Calculated properties

[r²SCAN+rVV10] bare Mo(110), surface Mo atom (bonded to H and 10 Mo; level with the adsorbate-free surface's top heavy atom; one of 2 alike) beside reacted MeOH (split into CH3O (on Mo) and H (on Mo)), coverage 0.89 per nm² (remark: other products may be lower): Mo–H bond length = 2.07 Å, minimum Mo–Mo bond length = 2.63 Å, Mo-Mo bond length (max) = 3.17 Å